Computed values

With rev-vdW-DF2, we obtain for Pb substituting for Se in free-standing monolayer 2H-WSe2 (remark: such values missed their lab check) a (0/1+) donor level above the valence band of 0.15 eV, a donor ionization energy (0/1+) of 1.45 eV, a (+1/0) charge transition level relative to the vacuum level of -5.17 eV, an acceptor ionization energy (1-/0) of 1.10 eV, a (1-/0) acceptor level below the conduction band of 0.50 eV and a (0/-1) charge transition level relative to the vacuum level of -4.21 eV. With r2SCAN+rVV10 + SOC, we obtain for an adatom of O on free-standing monolayer ZrNCl (β) (remark: the same atoms are lower as another defect; such values missed their lab check) a (2-/0) transition level above the valence band of 2.23 eV, a (2-/0) transition level below the conduction band of -0.04 eV and a (0/-2) charge transition level relative to the vacuum level of -4.71 eV. With G0W0@r2SCAN + r2SCAN relaxation energies, we obtain for H on N's site in BN (F-43m) (remark: the host's gap may be too narrow; not converged with the cell's size; not checked against measurements) a (1+/2+) double donor level above the valence band of 3.64 eV, a (0/1+) donor level above the valence band of 3.74 eV and a (2-/0) transition level above the valence band of 4.37 eV. Calculations on chlorine substituting for selenium in a free-standing 2H Janus MoSSe single layer with r2SCAN+rVV10 (remark: such values missed their lab check) yield a (0/1+) donor level above the valence band of 1.05 eV, a donor ionization energy (0/1+) of 0.62 eV, a (+1/0) charge transition level relative to the vacuum level of -4.83 eV, an acceptor ionization energy (1-/0) of 1.89 eV, a (1-/0) acceptor level below the conduction band of -0.22 eV and a (0/-1) charge transition level relative to the vacuum level of -3.99 eV. Calculations on the vacancy-Ga pair (VO–GaZn) in IGZO (InGaZnO4) (P2/m) (cations ordered, O site, first shell of 3 In + 1 Zn with mean distance 2.12 Å, m_tot = 1 μB at q = +2 and 0 μB at q = +1, metastable (not lowest-energy) state at q = +1) with DD-r2SCAN (remark: one charge is never the lowest (negative U); the pair isn't bound at some charges) yield a (1+/2+) double donor level above the valence band of 2.76 eV and a (1+/2+) double donor level below the conduction band of 1.33 eV. Calculations on Sc on Ga's site next to a vacancy of N in wurtzite GaN (P63mc) (net spin 0 μB at charge +1 and 1 μB at charge 0) with HSE06 hybrid DFT yield a (0/1+) donor level above the valence band of 2.68 eV and a donor ionization energy (0/1+) of 0.53 eV. With r2SCAN with HSE06 band edges, we obtain for a substitutional Mo impurity at the Sc site (MoSc) in Al7ScN8 (Cm) (ordered phase of the alloy) (remark: less sure for a partly filled d or f shell; an unsure finite-size correction; the host's gap may be too narrow) a (2+/3+) triple donor level above the valence band of 1.52 eV and a (2+/3+) triple donor level below the conduction band of 3.83 eV. Calculations on the F-Ge pair (F_i–Ge_Zr) in m-zirconia (most stable geometry for each charge state) with DD-r2SCAN (remark: not checked against measurements) yield a (3-/1-) transition level above the valence band of 4.46 eV, a pressure derivative of the (-1/-3) level position above the valence-band maximum of 66 meV/GPa and a rate of change with pressure of E_C − E_T for the (-1/-3) level of -64 meV/GPa. With rev-vdW-DF2, we obtain for Sn interstitial inside the layer of free-standing monolayer 1T-SnSe2 (remark: a shallow level, mostly set by the cell's size; depends on the cell's size; the same atoms are lower as another defect; such values missed their lab check) a (1+/2+) double donor level above the valence band of -0.16 eV, a (1+/2+) double donor level below the conduction band of 0.87 eV and a (+2/+1) charge transition level relative to the vacuum level of -6.33 eV. Calculations on a substitutional Mn impurity at the Ga site (MnGa) in monoclinic gallium oxide (Ga site type: 6 × O at mean 2.00 Å, spin polarization 4 μB at q = 0 and 5 μB at q = -1) with HSE06 hybrid DFT yield an acceptor ionization energy (1-/0) of 3.39 eV and a (1-/0) acceptor level below the conduction band of 0.82 eV. Calculations on La on Y's site in YAG (Y3Al5O12) (Ia-3d) with DD-RSH-CAM (remark: not converged with the cell's size; less sure for a partly filled d or f shell; the carriers may be the host's own; a charge may not be stable; the host's gap may be too wide) yield an acceptor ionization energy (1-/0) of 7.46 eV and a (1-/0) acceptor level below the conduction band of 0.63 eV. With G0W0@r2SCAN + r2SCAN relaxation energies, we obtain for interstitial Ar in HfO2 (Pca21) (remark: the carriers may be the host's own; a lower state may be missing; a charge may not be stable; the host's gap may be too narrow; the carriers probably lie mostly on the host's atoms; not converged with the cell's size; not checked against measurements) an acceptor ionization energy (1-/0) of 5.45 eV and a (2-/1-) double acceptor level above the valence band of 5.13 eV. With HSE06 hybrid DFT, we obtain for a silicon–nitrogen divacancy (VSi–VN) in beta-silicon nitride (N site with 3 Si ligands, mean bond length 1.74 Å, net spin moment 0 μB when the charge is -1 and 1 μB when it is -2, metastable geometry at charge -2) (remark: one charge is never the lowest (negative U)) a (2-/1-) double acceptor level above the valence band of 2.70 eV and a (2-/1-) double acceptor level below the conduction band of 3.06 eV. Calculations on interstitial C (C_i) in aluminum nitride (AlN) (spin-polarized, total moment 1 μB at charge state -1 and 0 μB at charge state -2, not the lowest-energy structure but a metastable one at charge state -1) with HISS (remark: this method missed its lab check) yield a (2-/1-) double acceptor level above the valence band of 4.83 eV and a (2-/1-) double acceptor level below the conduction band of 1.78 eV. With r2SCAN with HSE06 band edges, we obtain for a substitutional Cl impurity at the P site (ClP) in gallium phosphide (GaP) (remark: a charge may not be stable) a (2-/1-) double acceptor level above the valence band of 2.25 eV and a (2-/1-) double acceptor level below the conduction band of 0.01 eV. With HISS, we obtain for interstitial B (B_i) in 4H-silicon carbide (spin-polarized, total moment 0 μB at charge state +1 and 1 μB at charge state 0, not the lowest-energy structure but a metastable one at charge state +1) (remark: one charge is never the lowest (negative U); this method missed its lab check) a (0/1+) donor level above the valence band of 2.27 eV and a donor ionization energy (0/1+) of 1.41 eV. With r2SCAN+rVV10, we obtain for a missing S atom in free-standing puckered monolayer GeS (remark: such values missed their lab check) a (0/1+) donor level above the valence band of 0.04 eV, a donor ionization energy (0/1+) of 1.94 eV, a (+1/0) charge transition level relative to the vacuum level of -5.29 eV, an acceptor ionization energy (1-/0) of 1.75 eV, a (1-/0) acceptor level below the conduction band of 0.23 eV and a (0/-1) charge transition level relative to the vacuum level of -3.59 eV. With rev-vdW-DF2, we obtain for Al substituting for S in free-standing monolayer 2H-WS2 (remark: such values missed their lab check) a (0/1+) donor level above the valence band of 0.54 eV, a donor ionization energy (0/1+) of 1.32 eV, a (+1/0) charge transition level relative to the vacuum level of -5.39 eV, an acceptor ionization energy (1-/0) of 1.30 eV, a (1-/0) acceptor level below the conduction band of 0.57 eV and a (0/-1) charge transition level relative to the vacuum level of -4.63 eV. With G0W0@r2SCAN + r2SCAN relaxation energies, we obtain for interstitial Al (Al_i) in diamond (carbon) (remark: a lower state may be missing; not converged with the cell's size; the host's gap may be too narrow; not checked against measurements) an acceptor ionization energy (1-/0) of 2.77 eV and a (2-/1-) double acceptor level above the valence band of 4.90 eV. Calculations on a substitutional Mg impurity at the Hf site (MgHf) in HZO (HfZrO4) (Pc) (spin-polarized, total moment 1 μB at charge state +1 and 0 μB at charge state 0, not the lowest-energy structure but a metastable one at charge state 0) with r2SCAN meta-GGA (remark: the same atoms are lower as another defect; this method missed its lab check) yield a (0/1+) donor level above the valence band of 0.13 eV and a donor ionization energy (0/1+) of 4.33 eV. With HSE06 hybrid DFT, we obtain for interstitial W (W_i) in β-molybdenum disilicide (P6_222) (remark: an unsure finite-size correction; a lower state may be missing; spin-orbit coupling matters here, and is left out; less sure for a partly filled d or f shell; a charge may not be stable; this method missed its lab check) a (0/2+) transition level above the valence band of 0.26 eV and a (0/2+) transition level below the conduction band of 0.28 eV. Calculations on the Li-Cu pair (LiZn–CuZn) in zinc oxide (ZnO) (most stable geometry for each charge state) with DD-r2SCAN (remark: not checked against measurements) yield an acceptor ionization energy (1-/0) of 1.09 eV, a pressure derivative of the (0/-1) level position above the valence-band maximum of 0 meV/GPa and a rate of change with pressure of E_C − E_T for the (0/-1) level of 16 meV/GPa. Calculations on interstitial C (C_i) in In4AsP3 (P-43m) (ordered phase of the alloy) with DD-RSH-CAM (remark: a lower state may be missing; this method missed its lab check) yield a (0/1+) donor level above the valence band of 0.60 eV and a donor ionization energy (0/1+) of 0.58 eV. Calculations on a substitutional B impurity at the S site (BS) in Ge4Se3S (P-1) (ordered phase of the alloy) with r2SCAN+rVV10 with HSE06 band edges yield a (1-/1+) transition level above the valence band of 0.26 eV, a (1-/1+) transition level below the conduction band of 1.20 eV, a (2-/1-) double acceptor level above the valence band of 0.70 eV, a (2-/1-) double acceptor level below the conduction band of 0.75 eV, a (3-/2-) triple acceptor level above the valence band of 0.96 eV and a (3-/2-) triple acceptor level below the conduction band of 0.49 eV. With r2SCAN with HSE06 band edges, we obtain for P on C's site in B4C (Cm) (on the 2a site with 6 B neighbours at a mean 1.74 Å) (remark: the host's gap may be too narrow; this method missed its lab check) a (1-/1+) transition level above the valence band of 3.07 eV and a (1-/1+) transition level below the conduction band of 0.73 eV. With HSE06 hybrid DFT, we obtain for a substitutional Mo impurity at the Sn site (MoSn) in tetragonal rutile tin dioxide (remark: less sure for a partly filled d or f shell; the host's gap may be too narrow) a (1+/2+) double donor level above the valence band of 1.16 eV, a (1+/2+) double donor level below the conduction band of 1.70 eV, a (0/1+) donor level above the valence band of 2.69 eV and a donor ionization energy (0/1+) of 0.17 eV. With G0W0@r2SCAN + r2SCAN+rVV10 relaxation energies, we obtain for interstitial Ta in gamma-InSe (R3m) (remark: a lower state may be missing; spin-orbit coupling matters here, and is left out; less sure for a partly filled d or f shell; a charge may not be stable; not converged with the cell's size; not checked against measurements) an acceptor ionization energy (1-/0) of 1.16 eV. Calculations on C on Sr's site in cubic SrTiO3 (Pm-3m) with r2SCAN with HSE06 band edges (remark: the host's gap is unsure) yield a (0/2+) transition level above the valence band of 3.21 eV and a (0/2+) transition level below the conduction band of 0.12 eV. Calculations on Ge on Ba's site in tetragonal BaTiO3 (P4mm) with G0W0@r2SCAN + r2SCAN relaxation energies (remark: the perfect host is probably unstable at 0 K; a charge may not be stable; the host's gap is unsure; not converged with the cell's size; not checked against measurements) yield a (1+/2+) double donor level above the valence band of 1.40 eV and a (0/1+) donor level above the valence band of 1.48 eV. Calculations on interstitial H (H_i) in cubic boron arsenide with G0W0@r2SCAN + r2SCAN relaxation energies (remark: not converged with the cell's size; not checked against measurements) yield a (0/1+) donor level above the valence band of 0.81 eV and an acceptor ionization energy (1-/0) of 1.11 eV. With r2SCAN meta-GGA, we obtain for a substitutional Cu impurity at the Ge site (CuGe) in rutile germanium dioxide (P4_2/mnm) (most stable geometry for each charge state) (remark: not checked against measurements) a (2-/1-) double acceptor level above the valence band of 2.15 eV, a pressure derivative of the (-1/-2) level position above the valence-band maximum of 35 meV/GPa and a rate of change with pressure of E_C − E_T for the (-1/-2) level of 16 meV/GPa. With r2SCAN with HSE06 band edges + a hydrogenic model with r2SCAN's band mass, we obtain for a substitutional Ga impurity at the Ge site (GaGe) in zinc-blende GeSi (remark: this method missed its lab check) an acceptor ionization energy (1-/0) of 0.03 eV and a (1-/0) acceptor level below the conduction band of 1.06 eV.